DFT results

Q: What does DFT (r2SCAN) give for the Mg-Au compound MgAu₃ (space group No. 139)?
A: The absorption of a small sphere in water (400 to 700 nm) is 24 μm²/μm³ and the absorption of a small sphere in water (700 to 1350 nm) is 1.9 μm²/μm³.

Q: What does DFT (r2SCAN) give for Ca₃Pt₂Si₄ (calcium platinum silicide) (space group No. 12)?
A: The absorption of a small sphere in water (400 to 700 nm) is 18 μm²/μm³ and the absorption of a small sphere in water (700 to 1350 nm) is 6.3 μm²/μm³.

Task: estimate the DFT (r2SCAN) result for Sc₆AsS₅ (space group No. 12).
Answer: absorption of a small sphere in water (400 to 700 nm) 35 μm²/μm³ and absorption of a small sphere in water (700 to 1350 nm) 9.5 μm²/μm³

Q: What does DFT (r2SCAN) give for Ca₂Rh₅InB₂ (calcium rhodium indium boride) (space group No. 127)?
A: The absorption of a small sphere in water (400 to 700 nm) is 18 μm²/μm³ and the absorption of a small sphere in water (700 to 1350 nm) is 7.5 μm²/μm³.